Al2O3 in Pna21, start: r²SCAN
functional: GW (G₀W₀@r2SCAN)
theoretical bandgap: 8.6 eV
measured: Al2O3 (α, R-3c): band gap 8.8 eV (direct)

Co5 Mn2 Sn1 in #38
functional: r²SCAN
formation enthalpy: -0.1 eV per atom

Al3 H4 Ni1 O8 in #4
functional: r2SCAN+U
ρ: 3.79 g/cm³
formation energy ΔEcp relative to the most competing phases: 15 meV atom⁻¹

As1 B1 Si2 in #21
functional: HSE06 with spin-orbit coupling
theoretical bandgap: 0.2 eV

Mn2 Ti1 V1 in #225
functional: r²SCAN
formation enthalpy: -0.2 eV per atom

B2 Mo1 O6 in #31, (100) surface plane
functional: r²SCAN
surface energy σ: 0.2 J/m^2

F7 In1 Pd2 in #15
functional: r²SCAN
ρ: 5.03 g/cm³
formation energy ΔEcp relative to the most competing phases: 74 meV atom⁻¹
cohesive energy (E_coh): 3.57 eV per atom

Cu2 Ni1 O5 Zn1 in #33
functional: r2SCAN+U
volume: 10 Å³/atom

Br3 Co2 I1 in #17
functional: r2SCAN+U
ρ: 4.05 g/cm³
formation energy ΔEcp relative to the most competing phases: 13 meV atom⁻¹

Cd4 Li3 S8 V1 in #81
functional: HSE06
theoretical min. direct gap: 1.65 eV

Mo13 Ti3 in #38, (001) surface plane
functional: r²SCAN
surface energy σ: 2.8 J/m^2

Mg3 Mn1 N4 Sc1 in #26
functional: r²SCAN
formation enthalpy: -1.0 eV per atom

N16 Zr15 in #229
functional: r²SCAN
bulk modulus B: 249 GPa

Y2TiO5(O2) in P-1
functional: r2SCAN+rVV10
maximum on-site magnetic moment: 0.58 μ_B
net magnetization: 0.00 T
E(lowest non-FM order) − E(FM): -22 meV per magnetic atom

Ni1 Sb1 Si2 in #11
functional: r2SCAN+rVV10
theoretical bandgap: 0.0 eV

Mg2SnPBr3 in P-3m1
functional: PET-MAD, harmonic, on a structure that the potential relaxed and DFT didn't
wavenumber of the lowest-lying q = 0 optical phonon computed with an ML potential (negative for an unstable mode): 9 cm-1
maximum phonon frequency at Γ from a machine-learned interatomic potential (no NAC): 341 cm-1
MLIP-predicted frequency of the softest cell-doubling mode (negative for an unstable mode): 5 cm-1
most negative phonon frequency (MLIP, 0 if no imaginary modes): 0 cm-1
maximum phonon frequency (machine-learning potential): 341 cm-1
⟨ωph⟩ (ML potential): 151 cm-1

Si1 Ti2 in #140, (332) surface plane
functional: r²SCAN
work function: 4.2 eV

MnGeN₂ (manganese germanium nitride) in #33
functional: r²SCAN
volume: 12 Å³/atom

InAlNbTe5 in P21/c
functional: r2SCAN+rVV10
magnetic moment per atom: 0.0 μ_B/atom

Ba1 Ga4 Hf1 O24 Sr6 Ta4 in #146
functional: r²SCAN
magnetic moment per atom: 0.0 μ_B/atom

B3 Co3 Fe1 Ni3 in #186
functional: PBEsol
G: 95 GPa
modulus of elasticity in tension: 254 GPa

Al2 Mg1 O6 Si1 in #2
functional: r²SCAN
ρ: 3.48 g/cm³
formation energy ΔEcp relative to the most competing phases: 18 meV atom⁻¹
cohesive energy (E_coh): 6.23 eV per atom

Y2NiSnSe6 in P-31m
functional: r2SCAN+rVV10
formation enthalpy: -1.1 eV per atom

N2 O7 Pt1 in #14
functional: HSE06+D3
formation enthalpy: -0.2 eV per atom

Fe₂TiO₅ (iron(III) titanate) in #7
functional: r2SCAN+U
magnetic moment per atom: 0.0 μ_B/atom

TiCd2 in P6/mmm
functional: anisotropic Eliashberg theory in PBEsol
anisotropic Eliashberg Tc: 0.5 K

Ta2MoO7 in C2/c
functional: r2SCAN+U
volume: 12 Å³/atom

B1 C2 F1 Mg4 N6 in #11
functional: r2SCAN+rVV10
ρ: 2.36 g/cm³
formation energy ΔEcp relative to the most competing phases: 78 meV atom⁻¹
cohesive energy (E_coh): 5.36 eV per atom

YNi2F7 in Pnma
functional: r2SCAN+U
ρ: 4.78 g/cm³
formation energy ΔEcp relative to the most competing phases: 42 meV atom⁻¹

SiSe in Pnma
functional: optB86b-vdW
magnetic moment per atom: 0.0 μ_B/atom

NaNbO₃ (sodium niobium oxide) in #122
functional: r²SCAN
ρ: 3.84 g/cm³
formation energy ΔEcp relative to the most competing phases: 114 meV atom⁻¹
cohesive energy (E_coh): 5.83 eV per atom
measured: NaNbO3 (Pbcm): density 4.57 g/cm³ (theoretical (X-ray) density)

Cu3 La1 O6 Sr2 in #51
functional: HSE06
maximum on-site magnetic moment: 0.67 μ_B
net magnetization: 0.00 T